Calculated properties

RPBE on rescaled rev-vdW-DF2 geometries run on Si/Ti-terminated C54-TiSi2(131) with one Ti atom at 0.6 Å depth replaced by Sc, axes a < b < c (remark: the same calculation in rev-vdW-DF2 missed its lab check on pure metals) finished: E_sub (Sc replacing Ti, solid Sc and Ti as references) = 0.25 eV, solute segregation energy (zero at the corresponding site 4.6 Å deep, negative where this site is more stable) = -0.50 eV